DFT results

| compound | functional | remark | thermodynamic threshold energy at 0 K [eV] |
|---|---|---|---|
| gas-phase ion-pair dissociation e⁻ + LaI3 → LaI2⁺ + I⁻ + e⁻ | CCSD(T)//ωB97X-D3(BJ) | not checked against measurements | 6.84 |